First-principles data

According to WC, TiNb2Ga3 in P2/m has a calculated band gap of 0.00 eV.

At the sX-LDA level, the (100) surface of ordered BeHg0.5Zn1.5S3 in C2, No. 5 (5.6 Å film) shows a calculated band gap of 2.95 eV.

According to DFT (PBEsol), the (100) surface of trirutile NiO6Ta2 (4.7 Å film) has a calculated band gap of 0.74 eV.

At the HISS level, MgRh2Ta in I4/mmm, No. 139 shows a calculated band gap of 0.00 eV.

At the DFT (PBEsol) level, the (100) surface of CaCoRuSi2 in I-4m2, No. 119 (10.0 Å film) shows a calculated band gap of 0.00 eV.

At the HISS+SOC level, Nb2TaW3 in P4/mmm, No. 123 shows a calculated band gap of 0.00 eV.

According to PBE0, Al5GaNP3As2 in Pm has a calculated band gap of 1.56 eV.

According to DFT (PBEsol), CaCd3O2S2 in Pmm2, No. 25 has a calculated band gap of 0.55 eV.

At the DFT (PBEsol) level, a (001)-oriented film of Mo4Ta3 (about 11 Å thick ({100} on the underlying cubic axes), with W for the outermost Mo) shows a calculated band gap of 0.00 eV.

At the r2SCAN+SOC level, Br2CaHg in R-3m, No. 166 shows a calculated band gap of 3.67 eV.

At the B3LYP level, Li4Sr4AsP3 in Pm shows a calculated band gap of 2.34 eV.

According to DFT (PBEsol), NaRuF6 in C2 has a calculated band gap of 1.13 eV.

According to PBEsol+D3, the (010) surface of CaGaLiN2 in P2_1/c, No. 14 (10.3 Å film) has a calculated band gap of 1.89 eV.

According to HSEsol, an isolated sheet of Hf2S4Se2Zr in C2, No. 5 (3 layers) has a calculated band gap of 1.55 eV.

According to HSE06 hybrid DFT, V4AuSiB2 in Amm2 has a calculated band gap of 0.00 eV.

At the HSE06 hybrid DFT level, the (110) surface of MoSiV2 in Ama2, No. 40 (9.6 Å film) shows a calculated band gap of 0.00 eV.

According to HSE12s, a (100) film of ZrAu2 (about 7 Å thick, with Cu for the outermost Au) has a calculated band gap of 0.00 eV.

According to r2SCAN meta-GGA, the (110) surface of CaO8V3 in C2/m, No. 12 (14.0 Å film) has a calculated band gap of 0.55 eV.

According to HSE06 hybrid DFT, the (110) surface of CoFeMnPd in P4mm, No. 99 (5.8 Å film) has a calculated band gap of 0.00 eV.

At the r2SCAN meta-GGA level, the (101) surface of InPd4Y5 in P4/mmm, No. 123 (10.3 Å film) shows a calculated band gap of 0.00 eV.

At the HISS level, CaPd2Sb in Pnma, No. 62 shows a calculated band gap of 0.00 eV.

According to WC, the (110) surface of SrSc4Ni5 in P4/mmm (4.5 Å film) has a calculated band gap of 0.00 eV.

According to PBEsol+DMFT, the (110) surface of CuMoO4 in Cmcm (4.8 Å film) has a calculated band gap of 3.03 eV.

At the HSE06 hybrid DFT level, the (100) surface of C4NiSc3 in Immm, No. 71 (8.5 Å film) shows a calculated band gap of 0.00 eV. In the lab, bulk C4NiSc3 (Immm) shows a band gap of 0 eV (a metal, no gap).